Simulation summary

formula & space group & functional & result \\
\hline
OsSbS & P2$_1$/c, monoclinic & r²SCAN & distance between the nearest osmium and sulfur atoms 2.33 Å; distance between the nearest antimony and sulfur atoms 2.61 Å \\
AuCrSe$_4$ & P2/m, monoclinic & r²SCAN & NN Se–Se separation 2.42 Å; distance between the nearest gold and selenium atoms 2.50 Å; distance between the nearest chromium and selenium atoms 2.54 Å \\
Ca$_2$La$_3$Sb$_3$O$_{14}$ & R$\bar{3}$m, rhombohedral & r²SCAN & distance between the nearest antimony and oxygen atoms 1.95 Å; distance between the nearest calcium and oxygen atoms 2.22 Å; distance between the nearest lanthanum and oxygen atoms 2.35 Å \\
SrCaSn2O6 & Pmn21 & r²SCAN & distance between the nearest tin and oxygen atoms 2.06 Å; distance between the nearest calcium and oxygen atoms 2.37 Å; distance between the nearest strontium and oxygen atoms 2.46 Å \\
PtSe$_2$ & R$\bar{3}$m, rhombohedral & r2SCAN+rVV10 & distance between the nearest platinum and selenium atoms 2.51 Å \\
La$_4$Bi$_2$O$_9$ & P1, triclinic & r²SCAN & distance between the nearest bismuth and oxygen atoms 2.09 Å; distance between the nearest lanthanum and oxygen atoms 2.28 Å \\
La$_3$AlS$_6$ & Cmc2$_1$, orthorhombic & r2SCAN+rVV10 & distance between the nearest aluminum and sulfur atoms 2.25 Å; distance between the nearest lanthanum and sulfur atoms 2.79 Å \\
stillwellite-type BaBPO$_5$ & - & r²SCAN & distance between the nearest boron and oxygen atoms 1.44 Å; distance between the nearest phosphorus and oxygen atoms 1.50 Å; distance between the nearest barium and oxygen atoms 2.68 Å \\
AlVO$_4$ & C222$_1$, orthorhombic & r²SCAN & distance between the nearest vanadium and oxygen atoms 1.70 Å; distance between the nearest aluminum and oxygen atoms 1.75 Å \\
ZnSb$_2$F$_{12}$ & P$\bar{1}$, triclinic & r2SCAN+rVV10 & distance between the nearest antimony and fluorine atoms 1.85 Å; distance between the nearest zinc and fluorine atoms 2.02 Å \\
CuZn3InS5 & P1 & r²SCAN & distance between the nearest copper and sulfur atoms 2.29 Å; distance between the nearest zinc and sulfur atoms 2.30 Å; distance between the nearest indium and sulfur atoms 2.46 Å \\
MoN & Pnma, orthorhombic & r²SCAN & distance between the nearest molybdenum and nitrogen atoms 2.15 Å \\
Ag$_6$Au$_{12}$Sb & R$\bar{3}$, rhombohedral & r²SCAN & NN Au–Au separation 2.77 Å; distance between the nearest silver and gold atoms 2.78 Å; distance between the nearest gold and antimony atoms 2.87 Å \\
Ba$_2$CuO$_4$ & I4/mmm, tetragonal & r²SCAN & distance between the nearest copper and oxygen atoms 1.90 Å; distance between the nearest barium and oxygen atoms 2.71 Å \\
Sr$_2$GeSe$_4$ & Ama2, orthorhombic & r2SCAN+rVV10 & distance between the nearest germanium and selenium atoms 2.36 Å; distance between the nearest strontium and selenium atoms 2.98 Å \\
Gd(SO$_4$)F & Pnma, orthorhombic & r²SCAN & distance between the nearest sulfur and oxygen atoms 1.45 Å; distance between the nearest gadolinium and fluorine atoms 2.23 Å \\
LiFeP & P4/nmm, tetragonal & r²SCAN & distance between the nearest iron and phosphorus atoms 2.30 Å; distance between the nearest lithium and phosphorus atoms 2.59 Å \\
BaIn$_2$O$_4$ & P2$_1$/m, monoclinic & r²SCAN & distance between the nearest indium and oxygen atoms 2.15 Å; distance between the nearest barium and oxygen atoms 2.68 Å \\
ScZrN$_2$ & R$\bar{3}$m, rhombohedral & r²SCAN & distance between the nearest scandium and nitrogen atoms 2.27 Å; distance between the nearest zirconium and nitrogen atoms 2.27 Å \\
scheelite-type LiBiF$_4$ & - & r²SCAN & distance between the nearest lithium and fluorine atoms 1.89 Å; distance between the nearest bismuth and fluorine atoms 2.34 Å \\
Ca$_3$Cu$_2$O$_4$Br$_2$ & I4/mmm, tetragonal & r2SCAN+rVV10 & distance between the nearest copper and oxygen atoms 1.92 Å; distance between the nearest calcium and oxygen atoms 2.45 Å; distance between the nearest copper and bromine atoms 2.97 Å \\
BiRuO4 & C2/c & r²SCAN & distance between the nearest ruthenium and oxygen atoms 1.93 Å; distance between the nearest bismuth and oxygen atoms 2.15 Å \\
Y$_2$(CO$_3$)$_3$ & I2$_1$3, cubic & r²SCAN & distance between the nearest carbon and oxygen atoms 1.28 Å; distance between the nearest yttrium and oxygen atoms 2.35 Å \\
YS$_2$ & C2/m, monoclinic & r²SCAN & NN S–S separation 2.07 Å; distance between the nearest yttrium and sulfur atoms 2.74 Å \\
Sr$_3$Si$_2$As$_4$ & C2/c, monoclinic & r2SCAN+rVV10 & distance between the nearest silicon and arsenic atoms 2.33 Å; distance between the nearest strontium and arsenic atoms 3.10 Å \\
Ag3Cu3P2S8 & P1 & r²SCAN & distance between the nearest phosphorus and sulfur atoms 2.05 Å; distance between the nearest copper and sulfur atoms 2.27 Å; distance between the nearest silver and sulfur atoms 2.48 Å \\
EuCu$_4$As$_2$ & R$\bar{3}$m, rhombohedral & r²SCAN & distance between the nearest copper and arsenic atoms 2.43 Å; distance between the nearest europium and arsenic atoms 3.04 Å \\
NaWO$_3$ & Pm$\bar{3}$m, cubic & r²SCAN & distance between the nearest tungsten and oxygen atoms 1.94 Å; distance between the nearest sodium and oxygen atoms 2.74 Å \\
ScInF6 & R-3 & r²SCAN & distance between the nearest scandium and fluorine atoms 2.02 Å; distance between the nearest indium and fluorine atoms 2.07 Å \\
Ca3Ru2O7 & Cmc21 & r²SCAN & distance between the nearest ruthenium and oxygen atoms 1.98 Å; distance between the nearest calcium and oxygen atoms 2.28 Å \\
SrLaGaO$_4$ & I4mm, tetragonal & r²SCAN & distance between the nearest gallium and oxygen atoms 1.93 Å; distance between the nearest lanthanum and oxygen atoms 2.39 Å; distance between the nearest strontium and oxygen atoms 2.43 Å \\
MgCoF6 & R-3 & r2SCAN+U & distance between the nearest cobalt and fluorine atoms 1.78 Å; distance between the nearest magnesium and fluorine atoms 1.99 Å \\